At the rev-vdW-DF2 level, subsurface interstitial F under the Si-terminated PtSi(011) surface (axes b < a < c, 1.3 F atoms/nm², most stable site 2.37 to 4.73 Å deep) shows a F height above the topmost atoms of the clean surface of -5.15 Å, a minimum F–Si interatomic distance of 1.64 Å and an atoms-in-molecules (AIM) charge of fluorine of -0.89 e.

At the r2SCAN+rVV10//rev-vdW-DF2 level, MoOBr* dissociation to MoBr* + O* over Si-precovered, Si-terminated Mo₃Si(110) (17.7 adatoms/nm²) (slab area 1.35 × 10⁻¹⁴ cm² per cell) (remark: the same calculation in rev-vdW-DF2 missed its lab check on clean surfaces' barriers; the surface itself rearranges; an adsorbed state may be short-lived; the saddle has no imaginary mode on a rigid slab; the search may have missed a lower arrangement of the layer) shows a reverse barrier referenced to the products adsorbed separately of 1.55 eV.

At the HSE06 level, Ga at the As site near the In₀.₅Ga₀.₅As(110) interface with Al₂O₃ on top (distance into In₀.₅Ga₀.₅As from interface 1 of 3.1 Å, interface 1 being the upper (110) face of In₀.₅Ga₀.₅As against Al₂O₃, neighbours 2 Ga + 2 In) (remark: one site in one model; one charge is only metastable; this method missed its lab check) shows a defect transition level above the valence band of In₀.₅Ga₀.₅As for charge -1 → -2, without lattice relaxation after the transition of 1.03 eV, a Franck-Condon shift in the final state of the -1 → -2 charge transition of 0.28 eV and a total mass-weighted displacement, -1/-2 of 3.8 amu^½ Å.

At the LDA level, B1-phase GaN with Zn occupying 25% and Ge occupying 25% of cation sites (fully relaxed Ga₂₄Zn₁₂Ge₁₂N₄₈ supercell, one special quasi-random structure) (remark: the same calculation in r2SCAN+rVV10 missed its lab check) shows a relative energy (wurtzite phase = 0) of 745.1 meV per formula unit.

According to harmonic transition-state theory on optB88-vdW//rev-vdW-DF2, the reaction NH* + O* → OH* + N* on Sc/Si-terminated ScSi(010) (axes c < a < b) (remark: the same calculation in rev-vdW-DF2 missed its lab check on barriers; a lower minimum lies just before the saddle) has a log10 of the forward rate constant in s⁻¹ at 200 °C, per site at unit coverages of 11.6.

According to r2SCAN+rVV10, an N atom (in a molecule with no bond to the surface; bonded to H and 2 Si; donating an H bond to O) of intact adsorbed SiMe3(NHSiMe3) on surface-hydroxylated (0001) α-Al₂O₃ (areal density of bridging OH = 15.3 nm⁻²) (adsorbed at an areal density of 0.73/nm²) has a d(N–H) of 1.02 Å, a d(N–Si) of 1.74 Å, a d(H···O) of the donated H-bond of 2.26 Å and a height h above the top non-H atom of the adsorbate-free slab of 3.1 Å.

At the RPBE//rev-vdW-DF2 level, the reaction H2* + Br* → HBr* + H* on Si-terminated HfSi(210) (axes b < c < a) (remark: probably too high; no saddle, and the path may rise further) shows an E_a along the proposed path (from separately adsorbed reactants) of 2.06 eV.

According to DD-PBE0 on HSE06 geometries, Pt on Si's site in 3C-SiC [F-43m] (3C polytype, charge -1, spin 3/2, about Td symmetry, nucleus: C with 3 Si at 1.85 Å and 1 Pt at 2.07 Å, 2.07 Å from the atom with the most spin, mean of 4 alike) has an isotropic ¹³C hyperfine coupling constant of 5.85 MHz, a ¹³C anisotropic hyperfine parameter b (A∥ = a + 2b) of 6.26 MHz and a site spin magnetisation (Voronoi-cell integration) of 0.261 electrons.

According to PBE0-D3(BJ) on r2SCAN+rVV10 geometries, the reaction Si-O + HCl → Si-Cl + H-O of one molecule with one Si-O bond in amorphous SiOCN with 11 at.% H (Si₄₀O₄₀N₁₈C₁₀H₁₄ model) (for one 1.62 Å Si–O bond selected for low transition-state energy, attacked Si coordinated by 3 O and 1 N, leaving O by 2 Si, Si–O–Si angle 111°) (remark: barely checked against measurements; the glass is a bond-switching model; probably about 0.2 eV too low, to judge by coupled cluster on molecules; the attacked bond doesn't fully break) has a transition state energy E_TS (referenced to the free gas and pristine glass) of 0.46 eV and an energy barrier relative to the most stable pre-reaction complex at the bond of 0.91 eV.

At the LAK ΔSCF on r2SCAN geometries level, a Ti atom (bonded to 1 H at 1.95 Å, 3 N at 2.03 to 2.10 Å and 1 O at 2.21 Å; bonded to the added H; in the electrode's outer plane) at interstitial H (0.9 Å outside the electrode's outer plane) in a stack of monoclinic HfO2(001) between TiN(111) electrodes (remark: atoms' shifts narrowly missed their lab check; one small model of the interface) shows a Ti 2p core-level shift relative to the same atom in the defect-free structure of 0.00 eV.

At the optB88-vdW on rev-vdW-DF2 geometries level, an ordered monolayer of the carboxylic acid C8H8O2 (R-COOH → RCOO* + ½ H2, R = benzyl) on adsorbate-free Rh(111) surface (2-molecule cell, 4.6 molecules/nm²) (remark: not checked against measurements; noisy by about 0.05 eV) shows a WF of the uncoated surface of 5.46 eV.

At the r2SCAN+rVV10 level, the reaction AsH2C(CH3)3(g) + CH3* → AsHC(CH3)3* + CH4(g) (exchange with a surface group; the molecule's H atom bonds to the surface group's C atom, and the rest of the molecule stays on the surface) at a surface Ga atom on otherwise clean GaP(001)-2×4 with mixed dimers (adsorbate on an adjacent P: H, cell area: 2.36 nm²) (remark: not checked against measurements; the barrier may be largely the molecule's release from another site) shows an activation energy E_a measured from the adsorbed state of 1.84 eV, a saddle-point energy relative to the reactant asymptote of 0.82 eV and a reverse barrier from the adsorbed products of 2.22 eV.

At the r2SCAN+rVV10 level, the etch step (*Si)2(*SiF)SiF + F(g) → (*Si)2SiF2 + *SiF (F• breaking the Si-Si dimer bond; doped with P; P in place of a subsurface Si, two bonds from the site) on Si(100)-(2×1), with one F on each dimer atom (1.18 nm² cell) shows a new Si–F bond length in the product of 1.58 Å.

At the HSE06 ΔSCF on r2SCAN+rVV10 geometries level, a surface Hf atom (bonded to 6 O, and to C of the adsorbate; 3.1 Å below the adsorbate-free surface's top heavy atom; one of 2 alike) beside intact adsorbed CH2 on amorphous HfO₂ with a surface OH density of 6.7 nm⁻² (adsorbed at an areal density of 0.84/nm²) (remark: its lab check passed, but had no case like this; one small patch, and a learned potential made the glass; at best metastable, as a reacted form is lower; a bond of the surface opens; less sure for a transition metal in a compound) shows a Hf 4f7/2 CLS relative to the substrate component of 0.22 eV.

At the PBE0-D3(BJ)//ωB97X-D3(BJ) level, the gas-phase dissociative electron attachment e⁻ + As(OH)(OiPr)2 → As(OH)(OiPr) + OiPr⁻ (remark: not checked against measurements) shows a 0 K thermochemical threshold energy of 1.65 eV.

According to PBE0-D3(BJ)//ωB97X-D3(BJ), the complex of MoO₂ClF with BCl₂F formed when MoO₂F₂ and BCl₃ exchange ligands in the gas phase (singlet state) (remark: not checked against measurements) has a H_rel (298 K, separated reactants as zero) of -65.2 kJ/mol.

At the transition-state theory on RPBE//r2SCAN+rVV10 level, the reaction H(g) + F* → HF(g) (abstraction by a radical) at a surface C atom on otherwise H-covered diamond(001)-2×1 (a neighbouring C bears H, 1.01 nm² cell) (remark: r2SCAN+rVV10 missed its lab check on barriers) shows a base-10 logarithm of the per-site rate (s⁻¹, per free site) of barrier crossing from the gas at 1 Torr and 700 °C of 1.4, a base-10 logarithm of the per-site rate (s⁻¹, per free site) of barrier crossing from the gas at 1 Torr and 900 °C of 2.2 and a base-10 logarithm of the per-site rate (s⁻¹, per free site) of barrier crossing from the gas at 1 Torr and 1100 °C of 2.7.

At the r2SCAN+rVV10 level, a polar orthorhombic Hf₀.₅Zr₀.₅O₂(111) thin film (space group Pca2_1) with platinum (111) top and bottom electrodes shorted together (6 cation planes thick, ordered alloy, fcc Pt strained to fit the film, abrupt single-domain model, polarization counted from cubic fluorite, with Nb in place of all the outermost cations and 1/2 O added for each outermost cation at its top interface, polarized away from the top interface) (remark: not checked against measurements; an electrode reconstructed) shows an out-of-plane polarization at the film center normalized to the bulk value of 109 %.

According to LAK ΔSCF on r2SCAN geometries, an O atom (neighbours Zn at 1.89 Å (which has 4 O), In at 2.09 Å (5 O), In at 2.12 Å (5 O); 2.6 Å from the defect) at interstitial H (charge -1; as H on metal; nearest metals In at 1.9 Å, In at 2.0 Å, Zn at 2.7 Å, Ga at 2.9 Å and In at 3.4 Å) in amorphous 3:1:1 indium-gallium-zinc oxide (remark: not checked against measurements; a learned potential made the glass; usually not the lowest form at this charge; without the cell's charged background, about 0.2 eV higher per unit of positive charge) has a XPS chemical shift ΔE_b of the O 1s level relative to its mean in the defect-free film of -1.18 eV.

At the RPBE on r2SCAN geometries level, Ru on Ta's site in Ta4N5 [I4/m] (remark: not checked against measurements) shows a heat of solution of ruthenium (references: bulk Ru and bulk Ta) of 3.74 eV.

At the DD-PBE0 on HSE06 geometries level, a nitrogen–titanium defect pair (N(O)–Ti(Mg)) in MgO (charge -1, spin 1, about C2 symmetry, nucleus: Mg with 1 N at 2.07 Å and 5 O at 2.13 to 2.15 Å, 2.93 Å from the atom with the most spin, mean of 2 alike) shows a C_Q(²⁵Mg) of -8.91 MHz and a site spin magnetisation (Voronoi-cell integration) of 0.006 electrons.

According to HSE06 ΔSCF on r2SCAN geometries, a nitrogen–nitrogen defect pair (N(O)–N(O)) in sinoite (Si₂N₂O) (charge +2, atom: O with 2 Si at 1.63 Å, 3.3 Å from the defect) (remark: such values missed their lab check) has a binding-energy shift of the O 1s photoemission peak from its position in the defect-free material of 1.19 eV.

According to B3LYP-D4/C-PCM with 12 explicit outer waters, the [MoO(C₅H₇O₂)(OH)₂(H₂O)] species in an aqueous medium (octahedral, doublet, ligand bound by 2 carbonyl O; ligand, in any protonation state: acetylacetonate) has a d_mean(Mo–O_carbonyl) of 2.066 Å, an average Mo–O(oxo) bond length of 1.697 Å, a mean Mo–O(hydroxo) distance of 1.954 Å, a d_avg(Mo–OH₂) of 2.345 Å, a number of H-bonds donated by the solute to the outer waters of 2 and a number of H-bonds accepted from outer-shell waters of 4.

At the r²SCAN level, tetragonal (P42/nmc) Hf0.5Zr0.5O2 with Ba on 3.12% of the cation sites and Ta on 6.25% of the cation sites (stress-free, one quasi-random Zr15Hf14Ta2BaO64 cell) (remark: the same calculation in r2SCAN+rVV10 missed its lab check; the tetragonal cell is distorted, and is tetragonal only on average) shows an energy difference from the polar Pca2_1 phase, E − E(Pca2_1) of 29.5 meV per formula unit.